DFT results

With HSE06-D3(BJ)//r2SCAN+rVV10, we obtain for the reaction Si-H* + MoO2Cl2 → Si-MoO2Cl* + HCl (ligand exchange on a hydrogen-ended surface) on H-capped Si(110) surface, one H per top-layer Si atom (slab model with a 1.25 nm² lateral cell) (remark: not checked against measurements) an activation barrier (from the adsorbed state) of 1.68 eV, a transition-state energy (relative to the separated reactants) of 1.19 eV, a reverse barrier (from the adsorbed products) of 0.91 eV and an overall barrier (largest rise from any state to a later one, desorption included) of 1.68 eV.

Calculations on the reaction OMe* + aniline → NHPh* + MeOH on (101) face of α-cristobalite (SiO2) bearing 4.9 OCH3 groups per square nanometer (1.63 nm² of surface per supercell) with ωB97M-V//r2SCAN+rVV10 (remark: r2SCAN+rVV10 missed its lab check on barriers) yield an activation barrier (from the adsorbed state) of 2.02 eV and a transition-state energy (relative to the separated reactants) of 1.37 eV.